rutile SnO2 (P42/mnm), (310) surface plane
functional: r²SCAN
E_surf: 1.64 J/m^2

Li2Mn2(SO4)3 (Pbcn), (100) surface plane
functional: r2SCAN+U
E_surf: 0.29 J/m^2

Zr4MnSi (P4/mcc), (101) surface plane
functional: r²SCAN
E_surf: 1.84 J/m^2

V2PdAu2 (C2/m), (11-1) surface plane
functional: r²SCAN
E_surf: 1.69 J/m^2

Sc6Ni8Pt8Si7 (Fm-3m), (311) surface plane
functional: r²SCAN
E_surf: 1.95 J/m^2

Ta12B2N5 (Cm), (11-1) surface
functional: r²SCAN
E_surf: 3.10 J/m^2

YMn4Al8 (I4/mmm), (001) surface plane
functional: r²SCAN
E_surf: 1.71 J/m^2

Cs3AuSn4 (P-4m2), (221) surface
functional: r²SCAN
remark: perhaps lowered by a distortion
E_surf: 0.24 J/m^2

Ni2Pd7Sb (P4/nmm), (001) surface plane
functional: r²SCAN
E_surf: 1.30 J/m^2

tetragonal scheelite BiVO4 (I41/a), (101) surface
functional: r²SCAN
E_surf: 0.42 J/m^2

ScFeC (P42/mmc), (113) surface plane
functional: r²SCAN
E_surf: 1.88 J/m^2

Ti2Pb (P63/mmc), (11-20) surface
functional: r²SCAN
E_surf: 1.17 J/m^2

Ca8CoBi3N3 (P4/mmm), (100) surface
functional: r2SCAN+rVV10
E_surf: 0.96 J/m^2

Sr4Ru2TeO12 (C2/m), (001) surface plane
functional: r²SCAN
E_surf: 0.67 J/m^2

Na2MgSc2Te5 (C2/m), (100) surface plane
functional: r2SCAN+rVV10
E_surf: 0.40 J/m^2

VNiSb (F-43m), (311) surface plane
functional: r2SCAN+rVV10
E_surf: 1.50 J/m^2